Computed values

| crystal | symmetry | system | functional | result |
|---|---|---|---|---|
| Ir2Rh9Pt | P4/mmm | - | PBEsol | electronic DOS in a window of about ±0.4 eV centered on the Fermi energy 1.288 states/eV per atom |
| Co2NiCuAl4 | Pmm2 | Mn substituting for Co (site 2 of 2), 1 in 8 | HSE06 | electronic DOS in a window of about ±0.4 eV centered on the Fermi energy 0.254 states/eV per atom |
| Au3Ag8 | C2/m | - | PBEsol | electronic DOS in a window of about ±0.4 eV centered on the Fermi energy 0.260 states/eV per atom; GH 35.58 GPa; polycrystalline Young's modulus (Hill) 98.06 GPa; νH 0.378; longitudinal sound velocity vl (polycrystalline) 3.716 km s⁻¹; isotropic aggregate VS 1.646 km s⁻¹ |
| BaPt4B4 | I4/m | substitutional Al on the B site, site fraction 1/12 | HLE17 | electronic DOS in a window of about ±0.4 eV centered on the Fermi energy 0.282 states/eV per atom |